DFT results

Formula & Space group & Theory & Result & expt. \\
\hline
Ba$_{2}$S$_{3}$Sn$_{2}$Te & P1, no. 1 & DFT (r2SCAN) & calculated density 4.97 g/cm³; signed distance to the hull of all other phases (positive above) -4 meV per atom; crystal binding energy relative to isolated atoms 4.15 eV atom⁻¹ & - \\
L10 GaTi & - & r2SCAN+rVV10 & calculated density 6.38 g/cm³; signed distance to the hull of all other phases (positive above) -21 meV per atom; crystal binding energy relative to isolated atoms 4.52 eV atom⁻¹; DOS(E$_{F}$) 0.60 per eV per atom & - \\
Ba(N3)I & I4/mmm & DFT (r2SCAN) & calculated density 4.20 g/cm³; signed distance to the hull of all other phases (positive above) 43 meV per atom; crystal binding energy relative to isolated atoms 4.32 eV atom⁻¹ & - \\
LiYF4 & I41/a & r2SCAN+rVV10 & calculated density 4.05 g/cm³; signed distance to the hull of all other phases (positive above) 1 meV per atom; crystal binding energy relative to isolated atoms 5.68 eV atom⁻¹ & density 3.98 g/cm³ (scheelite) \\
BrCaSi & P$\bar{6}$m2, no. 187 & r2SCAN+rVV10 & calculated density 2.99 g/cm³; crystal binding energy relative to isolated atoms 4.10 eV atom⁻¹; DOS(E$_{F}$) 0.228 per eV per atom & - \\
AsF$_{2}$O$_{2}$Sb & P$\bar{1}$, no. 2 & r2SCAN+D4 & calculated density 4.76 g/cm³; signed distance to the hull of all other phases (positive above) 31 meV per atom & - \\
Cs$_{2}$F$_{4}$Hg & I4/mmm, no. 139 & DFT (r2SCAN) & calculated density 5.76 g/cm³; signed distance to the hull of all other phases (positive above) -8 meV per atom; crystal binding energy relative to isolated atoms 3.17 eV atom⁻¹ & - \\
RbBaTeCl & R3m & DFT (r2SCAN) & calculated density 3.88 g/cm³; signed distance to the hull of all other phases (positive above) 86 meV per atom; crystal binding energy relative to isolated atoms 3.67 eV atom⁻¹ & - \\
KNa$_{2}$O$_{4}$V & I$\bar{4}$2m, no. 121 & DFT (r2SCAN) & calculated density 2.78 g/cm³; signed distance to the hull of all other phases (positive above) 1 meV per atom; crystal binding energy relative to isolated atoms 4.74 eV atom⁻¹ & - \\
BNbOs & P$\bar{6}$2m, no. 189 & DFT (r2SCAN) & calculated density 13.09 g/cm³; signed distance to the hull of all other phases (positive above) 79 meV per atom; crystal binding energy relative to isolated atoms 7.43 eV atom⁻¹; DOS(E$_{F}$) 0.54 per eV per atom & - \\
RbWO2F2 & P4/mmm & r2SCAN+rVV10 & calculated density 6.00 g/cm³; signed distance to the hull of all other phases (positive above) 34 meV per atom; crystal binding energy relative to isolated atoms 5.48 eV atom⁻¹; DOS(E$_{F}$) 0.12 per eV per atom & - \\
Sr3MnN3 & P63/m & DFT (r2SCAN) & calculated density 4.49 g/cm³; signed distance to the hull of all other phases (positive above) -27 meV per atom; crystal binding energy relative to isolated atoms 4.17 eV atom⁻¹; DOS(E$_{F}$) 0.46 per eV per atom & - \\
AlCuNiPt & P4/nmm, no. 129 & DFT (r2SCAN) & calculated density 11.31 g/cm³; signed distance to the hull of all other phases (positive above) 34 meV per atom; crystal binding energy relative to isolated atoms 5.00 eV atom⁻¹; DOS(E$_{F}$) 0.28 per eV per atom & - \\
HfSc$_{2}$Se$_{4}$ & C2/m, no. 12 & r2SCAN+rVV10 & calculated density 6.12 g/cm³; signed distance to the hull of all other phases (positive above) 58 meV per atom; crystal binding energy relative to isolated atoms 5.45 eV atom⁻¹; DOS(E$_{F}$) 0.21 per eV per atom & - \\
ordered InTe$_{0.5}$Se$_{0.5}$ & R3m, no. 160 & DFT (r2SCAN) & calculated density 5.31 g/cm³; signed distance to the hull of all other phases (positive above) 20 meV per atom; crystal binding energy relative to isolated atoms 2.96 eV atom⁻¹ & - \\
PtSiTh & I4$_{1}$md, no. 109 & DFT (r2SCAN) & calculated density 11.80 g/cm³; signed distance to the hull of all other phases (positive above) -59 meV per atom; crystal binding energy relative to isolated atoms 6.68 eV atom⁻¹; DOS(E$_{F}$) 0.70 per eV per atom & - \\
CaPdSn & Pnma, no. 62 & DFT (r2SCAN) & calculated density 6.48 g/cm³; signed distance to the hull of all other phases (positive above) -45 meV per atom; crystal binding energy relative to isolated atoms 3.99 eV atom⁻¹; DOS(E$_{F}$) 0.37 per eV per atom & - \\
HfN$_{6}$ & P6$_{3}$/m, no. 176 & DFT (r2SCAN) & calculated density 4.56 g/cm³; signed distance to the hull of all other phases (positive above) 600 meV per atom; crystal binding energy relative to isolated atoms 5.05 eV atom⁻¹; DOS(E$_{F}$) 0.38 per eV per atom & - \\
4H-I$_{2}$Pb & P6$_{3}$mc, no. 186 & r2SCAN+rVV10 & calculated density 6.01 g/cm³; signed distance to the hull of all other phases (positive above) -732 meV per atom; crystal binding energy relative to isolated atoms 2.74 eV atom⁻¹ & I2Pb (P-3m1): cohesive energy 2.02 eV per atom (heats of formation); I2Pb (hexagonal, P-3m1): density 6160 kg/m³, or 6.16 g/cm³ (298 K) \\
BiCl$_{6}$Cs$_{2}$Rb & R$\bar{3}$, no. 148 & r2SCAN+rVV10 & calculated density 3.54 g/cm³; signed distance to the hull of all other phases (positive above) 23 meV per atom; crystal binding energy relative to isolated atoms 3.22 eV atom⁻¹ & - \\
HgPdRa & P$\bar{6}$2m, no. 189 & DFT (r2SCAN) & calculated density 10.30 g/cm³; signed distance to the hull of all other phases (positive above) 50 meV per atom; crystal binding energy relative to isolated atoms 2.52 eV atom⁻¹; DOS(E$_{F}$) 0.37 per eV per atom & - \\
GeS$_{5}$Sr$_{4}$ & P2$_{1}$/m, no. 11 & r2SCAN+rVV10 & calculated density 3.51 g/cm³; signed distance to the hull of all other phases (positive above) 41 meV per atom; crystal binding energy relative to isolated atoms 4.75 eV atom⁻¹ & - \\
RhSe & P63/mmc & DFT (r2SCAN) & calculated density 8.91 g/cm³; signed distance to the hull of all other phases (positive above) 132 meV per atom; crystal binding energy relative to isolated atoms 4.28 eV atom⁻¹; DOS(E$_{F}$) 0.65 per eV per atom & - \\
Bi$_{6}$O$_{12}$W & R$\bar{3}$, no. 148 & DFT (r2SCAN) & calculated density 9.19 g/cm³; signed distance to the hull of all other phases (positive above) 12 meV per atom; crystal binding energy relative to isolated atoms 4.47 eV atom⁻¹ & - \\
Ba4MgAg2Pb & I4/mmm & DFT (r2SCAN) & calculated density 5.52 g/cm³; signed distance to the hull of all other phases (positive above) 117 meV per atom; crystal binding energy relative to isolated atoms 2.61 eV atom⁻¹; DOS(E$_{F}$) 0.75 per eV per atom & - \\
Br$_{4}$I$_{2}$Rb$_{2}$Te & I4/m, no. 87 & r2SCAN+rVV10 & calculated density 4.35 g/cm³; signed distance to the hull of all other phases (positive above) 4 meV per atom; crystal binding energy relative to isolated atoms 2.53 eV atom⁻¹ & - \\
Rb$_{2}$Te & P6$_{3}$/mmc, no. 194 & r2SCAN+rVV10 & calculated density 4.00 g/cm³; signed distance to the hull of all other phases (positive above) 10 meV per atom; crystal binding energy relative to isolated atoms 2.58 eV atom⁻¹ & Rb2Te (phase not stated): density 3.62 g/cm³ (pycnometric) \\
Br$_{4}$IIn$_{4}$Rb & P4, no. 75 & r2SCAN+rVV10 & calculated density 5.02 g/cm³; signed distance to the hull of all other phases (positive above) 50 meV per atom; crystal binding energy relative to isolated atoms 2.78 eV atom⁻¹ & - \\
CaGa$_{2}$Pt & Cmcm, no. 63 & DFT (r2SCAN) & calculated density 8.17 g/cm³; signed distance to the hull of all other phases (positive above) -9 meV per atom; crystal binding energy relative to isolated atoms 4.21 eV atom⁻¹; DOS(E$_{F}$) 0.42 per eV per atom & - \\
CaTl2Pb & P4mm & DFT (r2SCAN) & calculated density 9.51 g/cm³; signed distance to the hull of all other phases (positive above) 10 meV per atom; crystal binding energy relative to isolated atoms 2.59 eV atom⁻¹; DOS(E$_{F}$) 0.51 per eV per atom & - \\
FeSi$_{3}$Th$_{2}$ & P6/mmm, no. 191 & r2SCAN+rVV10 & calculated density 8.38 g/cm³; signed distance to the hull of all other phases (positive above) -20 meV per atom; crystal binding energy relative to isolated atoms 6.03 eV atom⁻¹; DOS(E$_{F}$) 0.40 per eV per atom & - \\
ordered Cs$_{0.6}$Na$_{0.4}$H & I4/mmm, no. 139 & r2SCAN+rVV10 & calculated density 3.14 g/cm³; signed distance to the hull of all other phases (positive above) 4 meV per atom; crystal binding energy relative to isolated atoms 1.92 eV atom⁻¹ & - \\